Calculated properties

Within DFT-r2SCAN, a neutral Y-on-Al antisite (Y_Al) in Y₃IrPd₂Al₃ in No. 157 (periodic cell with 27 atoms) is found to have an average outward movement of the atoms coordinating the defect site of 0.076 Å and a maximum atomic displacement in the host lattice of 0.175 Å.
Sr₂Ag₃In₆ in No. 189 was studied in DFT-r2SCAN, where its average DOS within approximately ±0.4 eV of the Fermi level equals 0.375 states/eV per atom.
Within DFT-r2SCAN, a Ga substitutional on Mo (Ga_Mo) in scheelite-type strontium molybdate (1 out of 4) is found to have a substitution energy E_sub of 8.4 eV.
Within DFT-r2SCAN, a neutral vacant La site (Va_La) in SrLaTi₂O₆ in No. 121 (periodic cell with 40 atoms) (remark: doubtful: the average over energy may be far from the value at the Fermi level itself, and can even change the other way) is found to have an average DOS within approximately ±0.4 eV of the Fermi level of 0.180 states/eV per atom.
Within r2SCAN+D4, B₇N₅P₂ in No. 160 is found to have an average DOS within approximately ±0.4 eV of the Fermi level of 0.052 states/eV per atom.
Within DFT-r2SCAN, SrRu₂IrGa₄ in No. 166 is found to have an average DOS within approximately ±0.4 eV of the Fermi level of 0.487 states/eV per atom.
A Hf substitutional on Ta (Hf_Ta) in Ta₂NbIn₂Se₆ in No. 5 (1 out of 6) was studied in DFT-PBEsol, where its average DOS within approximately ±0.4 eV of the Fermi level equals 0.355 states/eV per atom.
Within DFT-r2SCAN, an As substitutional on Sn (As_Sn) in K₂TiSnO₆ in No. 99 (1 out of 4) is found to have an a-axis lattice constant of 3.693 Å, a c lattice constant of 11.28 Å, an average nearest-neighbor distance at the 5-coordinate dopant site of 1.770 Å and a lattice volume change on a per-atom basis of -2.520 %.
Pb₅SnSe₆ in No. 164 was studied in HSE12s, where its computed max. energy gap near E_F equals 0.541 eV and its computed highest occupied to lowest unoccupied eigenvalue gap equals 0.541 eV.
A neutral vacant Hf site (Va_Hf) in Ba₂SrHf₂O₇ in No. 139 (periodic cell with 24 atoms) was studied in DFT-r2SCAN, where its average outward movement of the atoms coordinating the defect site equals 0.088 Å and its maximum atomic displacement in the host lattice equals 0.277 Å.
Within HISS, the (112̄0) face of AuCoO₂ in No. 166 (7.2-Å-thick slab) (remark: doubtful: it includes the strain energy of another functional's geometry) is found to have a surface energy σ of 1.2 J/m^2.
The (112̄0) face of ordered LiBa₀.₅Sr₀.₅Sb in No. 164 (7.2-Å-thick slab) was studied in HISS (remark: doubtful: it includes the strain energy of another functional's geometry), where its surface energy σ equals 0.7 J/m^2.
Cs₂KCr₃Te₆ in No. 12 was studied in DFT-r2SCAN, where its crystal density equals 5.293 g/cm³, its average distance from each atom to its closest neighbor equals 3.016 Å, its a-axis lattice constant equals 7.266 Å, its cell parameter along the b axis equals 12.58 Å, its c lattice constant equals 8.758 Å and its angle β between the conventional lattice vectors a and c equals 106.1 deg.
Within r2SCAN+D3(BJ), AgGaP2Se6 in C2 is found to have an onset energy of strong light absorption (abs. coeff. 10/μm) of 2.288 eV, a reflectance (589 nm) of 31.29 %, a refractive index at 589 nm of 3.508, a k at 589 nm of 0.314, a refractive index at 193 nm of 2.502 and a k at 193 nm of 1.855.
Within DFT-PBEsol, the (010) face of La₆PAs₅ in No. 12 (19.4-Å-thick slab) is found to have a surface energy σ of 1.2 J/m^2.
Within rev-vdW-DF2, the (010) face of Sr₂YSbO₆ in No. 14 (8.8-Å-thick slab) (remark: doubtful: it includes the strain energy of another functional's geometry) is found to have a surface energy σ of 1.4 J/m^2.